DFT results

* surface-fluorinated α-Al2O3(0001), 10.2 F nm⁻², reaction Al* + F* + Hdmae(g) → Al(dmae)* + HF(g) (dmae = 2-dimethylaminoethoxide) at a top Al atom (originally bonded to 3 F and 3 O), after surface restructuring, in a cell of 1.37 nm²: ωB97M-V//r²SCAN+rVV10 (remark: not checked against measurements; the surface has many rebuilt forms, and lower ones may exist) ΔE of ligand uptake -2.36 eV
* CrF3(01-12) at its fivefold site, reaction Cr(CH3)2* + F* + Al(CH3)3(g) → Cr(CH3)3* + AlF(CH3)2(g) at a top Cr atom (originally bonded to 5 F), 1.27 nm² cell: rev-vdW-DF2//r²SCAN+rVV10 (remark: not checked against measurements; a state may be metastable; includes a rearrangement of the surface; its electronic state is in doubt) ΔE of ligand uptake 0.93 eV
* fluorinated anatase TiO2 (101) slab with 10.3 F atoms per square nanometre, reaction Ti* + F* + H(Me2amd)(g) → Ti(Me2amd)* + HF(g) (Me2amd = N,N'-dimethylacetamidinate) at a top Ti atom (originally bonded to 4 O and 2 F), surface unit cell of 1.16 nm²: HSE06-D3(BJ)//r²SCAN+rVV10 (remark: not checked against measurements) ΔE of ligand uptake 0.22 eV
* GaN(0001), with three F for every four top Ga atoms, reaction Ga* + F* + Zn(C2H5)2(g) → Ga(C2H5)* + ZnF(C2H5)(g) at a top Ga atom (originally bonded to 3 N and 3 F), 1.40 nm² cell: RPBE//r²SCAN+rVV10 (remark: not checked against measurements; the polar slab has an unscreened field) ΔE of ligand uptake -0.07 eV